Calculated properties

According to PET-OMat-S (machine-learned potential), Y2AlN3 (I4/mmm) has a formation energy per atom of -1.35 eV/atom.
At the LAK level, Cd5HgTe6 (C2/m) (remark: doubtful: it includes the strain energy of another functional's geometry) shows a formation energy per atom of -0.31 eV/atom.
At the PBEsol+D3(BJ) level, rhombohedral KIO3 (initial space group R3m) shows a formation energy per atom of -1.06 eV/atom. When KIO3 (P1) is measured, the formation enthalpy is -119.5 kcal/mol (single crystal, 298 K).
At the GGA-PBEsol level, ZrTiSi2 (P2/m) shows a formation energy per atom of -0.63 eV/atom.
At the DFT-LDA level, Pb2HgSeTe2 (I4mm) (remark: doubtful: it includes the strain energy of another functional's geometry) shows a formation energy per atom of -0.24 eV/atom.
According to SCAN, Mn4Sn2CN (P-3m1) (remark: doubtful: it includes the strain energy of another functional's geometry) has a formation energy per atom of 0.02 eV/atom.
At the PET-MAD-S 1.6+D3(BJ) (machine-learned potential) level, Ag4I3Cl (Pm-3m) shows a formation energy per atom of -0.46 eV/atom.
According to PBE+U, Rb4VSbO5 (Cm) has a formation energy per atom of -1.86 eV/atom.